[r2SCAN+rVV10] layered hexagonal (held flat) AlN with Si on 6.25% of the cation sites and compensating vacancies on 2.08% of the cation sites, clamped to the wurtzite phase's (0001) plane at 0% biaxial strain, one quasi-random Al44Si3N48 cell: Q_Bader(Al), mean = 2.53 e, Q_Bader(Si), mean = 3.20 e, Q_Bader(N), mean = -2.52 e
[r2SCAN meta-GGA] amorphous In-Ga-Zn oxide (In:Ga:Zn = 3:2:1), O atom (bonded to 1 In and 2 Ga; 3.19 Å from the defect) at an O vacancy holding one H (charge -1; as H on metal; the missing O was bonded to 2 In and 2 Ga; nearest metals Ga at 1.6 Å, In at 2.1 Å, Ga at 2.2 Å, In at 2.8 Å and Zn at 3.4 Å) (remark: such values missed their lab check; a learned potential made the glass; it may ionize in a larger cell; metals trap two of the electrons, and in HSE06 such forms are almost never as stable as charge +1): C_Q (e²qQ/h) of ¹⁷O = 4.50 MHz, electric-field-gradient (EFG) asymmetry η = 0.22
[rev-vdW-DF2] reaction Rh(cod)(Cp)* + O* → Rh(cod)* + cyclo[CH(O)CHCHCHCH]* on Rh(100), cod: 1,5-cyclooctadiene (remark: this method puts whole depositions too far uphill): ΔE_rxn (species adsorbed separately) = -1.74 eV
[optB88-vdW on rev-vdW-DF2 geometries] unpassivated (10-10) face of wurtzite ZnO, ordered monolayer of C6H6O (R-OH → RO* + H*, R = phenyl, H* on a surface anion), 3.98 molecules per square nanometre, with 2 in the computational cell (remark: this kind of calculation missed its lab check; such changes were mostly too negative): work function change upon coating (vacuum level shift, no band bending) = -0.12 eV
[r2SCAN-D4/SMD//B3LYP-D4] Zr-N bond breaking at the oxidized surface of zirconium nitride (modeled by the cluster ZrF3-NH2) by an aqueous F⁻ etchant, microsolvated by 3 extra waters, 1 mol/L etchant, metal binds the entering ligand first (remark: this method missed its lab check; includes the metal's uptake of water; the metal may hold too few waters): free energy of the pre-reaction complex with respect to the isolated reactants at 25 °C = -132.5 kJ mol⁻¹, first transition-state free energy referenced to the reactants at infinite separation (zirconium–fluorine bond formation, 25 °C) = -108.7 kJ mol⁻¹, G_rel of the intermediate after coordination of a new non-water ligand to the metal and before bond cleavage (25 °C, reference: separated reactants) = -170.3 kJ mol⁻¹, ΔG_TS2 relative to the free reactants (Zr-N breaking, T = 25 °C) = -126.0 kJ mol⁻¹, G_rel of the product complex (25 °C, reference: infinitely separated reactants) = -166.6 kJ mol⁻¹
[r2SCAN + T-matrix and Boltzmann transport] diamond cubic Si in Fd-3m, Br on Si's site, charge +2, 1 unpaired electron, no free-carrier scattering, 1e20 defects/cm³ (remark: this method missed its lab check on dopants that give free carriers; leaves out scattering by the defect's spin or reorientation; rough, as an atom is too loosely held to be harmonic): lattice thermal conductivity κ_L at 300 K for a boundary mean free path of 20 nm = 12.8 W/mK, lattice thermal conductivity κ_L at 300 K for a boundary mean free path of 100 nm = 22.5 W/mK, lattice thermal conductivity κ_L at 300 K for a boundary mean free path of 1000 nm = 30.5 W/mK
[RPBE//rev-vdW-DF2] reaction Al(C2H5)2(dmap)* → Al(C2H5)(dmap)* + C2H5* on Al-terminated Ni2Al3(10-11), dmap: 1-dimethylamino-2-propoxide (remark: this method puts whole depositions too far uphill): ΔE_rxn (species adsorbed separately) = -0.89 eV
[GGA-PBEsol] polar orthorhombic ZrO2 with Ce substituting for 12.5% of the cations, (001) layer under equibiaxial strain of +2%, one Zr28Ce4O64 special quasi-random cell, domain-wall-free polarization reversal through the tetragonal phase (remark: not checked against measurements): reaction energy of polarization switching, E_final − E_initial, without dopant rearrangement = 2.1 meV per formula unit, switched charge density along c divided by two (P_s) = 41.1 μC/cm2
[HSE06 hybrid DFT] Sb_S in free-standing monolayer GaS (remark: such sites, shapes and spins missed their lab check): total spin moment, charge state -1 = 0.0 μ_B, d_NN(Sb–Ga), q = -1 = 2.59 angstrom, q_Bader(Sb), charge state -1 = -0.28 e
[r2SCAN meta-GGA] monoclinic HfO2, space group P21/c, with Ca on 6.25% and Nb on 12.5% of cation sites, fully relaxed Hf26Nb4Ca2O64 supercell, one special quasi-random structure: average low-frequency dielectric constant at constant strain = 19.2, lowest principal low-frequency permittivity at constant strain, electronic plus ionic = 15.5, ε_2^S (static, ε_1^S ≤ ε_2^S ≤ ε_3^S, principal values) = 20.1, maximum principal value of the clamped static dielectric tensor (constant strain) = 21.9
[r2SCAN+rVV10 on rev-vdW-DF2 geometries] unpassivated (110) face of rutile-structured SnO2, ordered monolayer of the thiol C11H24OS (R-SH → RS* + H*, R = 11-hydroxyundecyl, H* on a surface anion), 2.33 molecules per square nanometre, with 1 in the computational cell (remark: this kind of calculation missed its lab check; sensitive to the slab's thickness; such changes were mostly too negative): work function change upon coating (vacuum level shift, no band bending) = -0.28 eV
[DD-PBE0 on HSE06 geometries] w-aluminum nitride, defect pair of a Sc substitutional on Al and a N vacancy, charge -1, spin 1, about Cs symmetry, nucleus: Al with 4 N at 1.89 to 1.90 Å, 4.84 Å from the atom with the most spin (remark: the isotropic part lacks core polarization): ²⁷Al isotropic hyperfine coupling constant = 8.00 MHz, ²⁷Al dipolar hyperfine coupling b (A_∥ = a_iso + 2b) = 0.71 MHz
[ωB97M(2) with measured sublimation enthalpies] deposition of solid W from WBr5 vapor and 5/3 equiv of gaseous Al(CH3)3 with 5/3 AlBr3 and 5/2 C2H6 as gaseous byproducts (remark: the same calculation in ωB97M-V missed its lab check): heat of reaction at 298 K (ΔH) = -5.78 eV
[r2SCAN+rVV10//rev-vdW-DF2] reaction Al(CH3O)Cl* → Al(CH3O)* + Cl* on Al-terminated D023-ZrAl3(110) (remark: this method puts whole depositions too far uphill): ΔE_rxn (species adsorbed separately) = 0.50 eV
[HSE06 on r2SCAN geometries] amorphous indium gallium oxide with an atomic In:Ga ratio of 1:5, O atom (bonded to 1 In and 2 Ga at 1.82 to 2.21 Å) (the 2nd highest in coupling of 3 such), quenched, defect-free, sample ID 6 (remark: such values missed their lab check; a learned potential made the glass): C_Q (e²qQ/h) of ¹⁷O = 6.18 MHz
[r2SCAN+rVV10] amorphous SiO2 surface carrying 4.1 × 10¹⁴ OH/cm², band of the Ru-C stretch of CH bonded to two C and Ru (the higher in wavenumber of 2 such; 2 modes per cell) at the reacting site before the step O-H* + O-Ru(EtCp)* → (O)2Ru* + EtCpH (earlier: Ru(EtCp)(dmpd) binds at O-H and loses dmpd as Hdmpd; dmpd = 2,4-dimethylpentadienyl), 1.5 nm² surface cell (remark: such values missed their lab check in r2SCAN+rVV10; one small patch, and a learned potential made the glass; less sure, as it couples to atoms that were held): harmonic vibrational frequency of the band's lowest mode = 490 cm⁻¹, highest harmonic frequency in the band = 504 cm⁻¹